Simulation summary

amorphous HfO2 film surface with an areal OH density of 6.7/nm², reaction O-H* + Hf(MeCp)2Me(OMe) → O-Hf(MeCp)2Me* + MeOH (Hf(MeCp)2Me(OMe) = methoxo(methyl)bis(methylcyclopentadienyl)hafnium) at a full inhibitor layer of (dimethylamino)trimethylsilane (bound by SiMe3(NMe2) + H* → SiC3H9* + C2H7N; 2.5 per nm²), supercell area of 1.19 nm² by r2SCAN+rVV10 (remark: a surface atom is drawn up, over an unknown barrier; an unconfirmed saddle; one patch of a glass that a learned potential made) -> q_Bader of the reacting H atom at the transition state 0.63 e, q_Bader of the reacting Hf atom at the transition state 2.30 e
HI on hydroxylated monoclinic ZrO2(-111) with 4.5 bridging OH per nm², coverage 0.75 per nm², reacted: split into I (on Zr) and H (on O), 1 I-H bond opened by RPBE-D3//r2SCAN+rVV10 (remark: not checked against measurements; other products may be lower) -> reactive adsorption energy from the gas (negative if exothermic) -1.74 eV
H-covered Si(001)-2×1, reaction C (second layer) + Si (top layer) → C (top layer) + Si (second layer) (direct exchange between the top two layers; the two bonded atoms swap places directly, with no adatom or vacancy to help), surface supercell of 2.36 nm² by RPBE//r2SCAN+rVV10 (remark: not checked against measurements) -> reaction energy, E(products) − E(reactants) -0.46 eV
reaction RhCp(CO)2(g) + 19/4 H2O2(g) → Rh(s) + 3/4 CpH(g) + 13/4 CO2(g) + 5 H2O(g) by CCSD(T) with measured sublimation enthalpies -> reaction enthalpy at 298 K -16.38 eV
TiN(111), with a full layer of O in the places of the next N, and H on one O in three, N atom (in N2, which has no bond to the surface; bonded to N; accepting an H bond from O; one of 2 alike) of reacted N2O (split into N2 (with no bond to the surface) and O (on Ti)), coverage 1.08 per nm² by r2SCAN on r2SCAN+rVV10 geometries (remark: an idealized termination; other products may be lower; a charge-transfer final state, so the main line may lie higher) -> atoms-in-molecules (AIM) charge on N with the core vacancy present and its charge counted -0.73 e, adsorbate Bader electron gain in the core-hole state (overstates charge transfer) 0.95
neutral Ti atom interacting with a neutral Tl atom in vacuum, classical trajectories on the repulsive branch of the lowest potential curve found, Ti impinging on stationary Tl, laboratory impact energy by scalar-relativistic r2SCAN (remark: not checked against measurements) -> S_n at 123 eV 182 eV Å², S_n at 370 eV 335 eV Å², S_n at 1234 eV 612 eV Å², S_n at 3703 eV 980 eV Å²
a 4-atom Co cluster on Cu(111), lowest form found, unreacted with the surface by r2SCAN+rVV10 (remark: this method missed its lab check; the reference is hcp Co, though this method puts fcc lower) -> formation energy per atom relative to the bulk metal 1.29 eV
the gas-phase reaction Zn(C2H5)(dmap) → Zn(dmap) + C2H5, dmap: 1-dimethylamino-2-propoxide by a collision-limit estimate on ωB97M-V//PBE0-D3(BJ) with Lindemann falloff (remark: not checked against measurements) -> log10 of the upper limit to the rate constant in s⁻¹ at 300 °C in 100 Pa of N2 -6.5
amorphous SiO2 film surface with an areal OH density of 4.1/nm², reaction [C4H9O3P]H* + Hf(NMe2)4 → [C4H9O3P]Hf(NMe2)3* + HNMe2 (Hf(NMe2)4 = tetrakis(dimethylamido)hafnium) at a full inhibitor layer of butylphosphonic acid (bound by BuPO3H2 + OH* → PC4H10O3* + H2O; 3.4 per nm²), supercell area of 1.45 nm² by rev-vdW-DF2//r2SCAN+rVV10 (remark: not checked against measurements; one patch of a glass that a learned potential made; the slab has a lower form; the top may be a constrained point on the way into the layer) -> ΔE‡ relative to the separated reactants -0.29 eV
SiHSiH* → 2 SiH* on Ru(10-15) by RPBE//rev-vdW-DF2 (remark: not checked against measurements; an adsorbate has partly split) -> ΔE_rxn (species adsorbed separately) -0.11 eV
carbon [No. 227], substitutional Be, q = -2 by HSE (remark: from a small supercell, whose images affect the defect strongly) -> radial distance R of the 4 nearest C atoms from Be 1.63 Å, Be–C bond-stretching force constant (4 nearest C neighbours) 16.1 eV/Å²
surface reaction cyclo[CCCH2CHCHCHCHCH](ads) → cyclo[CCCH2CCHCHCHCH](ads) + H(ads) on IrAl(110) with mixed Al/Ir termination by RPBE//rev-vdW-DF2 (remark: not checked against measurements) -> ΔE_rxn (species adsorbed separately) 0.74 eV
wurtzite aluminium nitride [No. 186], complex formed by B incorporated on the Al sublattice and H in an interstitial position, charge -1, Cs symmetry, local vibrational mode: the 2nd highest of 5, a bend or wag of H across its bond to B by HSE06 at r2SCAN's lattice -> harmonic vibrational wavenumber 1676 cm-1
bare Pt(111) slab, reaction MoOF4 → MoOF3* + F*, supercell area of 1.07 nm² by r2SCAN+rVV10 (remark: its electronic state is in doubt) -> q_Bader of the reacting Pt atom at the transition state -0.28 e, q_Bader of the reacting Mo atom at the transition state 2.62 e, q_Bader of the reacting F atom at the transition state -0.59 e
(110) surface of silicon with every outermost atom terminated by a single hydrogen atom, etch step (*Si)(*SiH)SiCl2 + HCl(g) → (*Si)SiCl3 + *SiH2 (HCl breaking the Si-Si chain bond; once the site has reacted with 1 HCl), in-plane cell area of 1.25 nm² by transition-state theory on rev-vdW-DF2//r2SCAN+rVV10 (remark: r2SCAN+rVV10 missed its lab check on barriers) -> log10 of the elementary-step rate per free surface site in s⁻¹ from the gas at p = 1 Torr and T = 25 °C -19.2, log10 of the elementary-step rate per free surface site in s⁻¹ from the gas at p = 1 Torr and T = 250 °C -9.9, log10 of the elementary-step rate per free surface site in s⁻¹ from the gas at p = 1 Torr and T = 600 °C -4.7, log₁₀ of the surface reaction rate constant k (s⁻¹) from the adsorbed state at 25 °C -13.2, log₁₀ of the surface reaction rate constant k (s⁻¹) from the adsorbed state at 250 °C -2.7
CCCHCHCC* → CCCHCCC* + H* on Mo(321) by rev-vdW-DF2 -> C-H bond length in the transition state (breaking bond) 1.52 Å, ν‡ (magnitude of the imaginary frequency, fixed slab) 1009 cm-1, Bader charge on the adsorbate in the transition state (net) -2.83 e, E_ZPE(TS) − E_ZPE(IS) -0.16 eV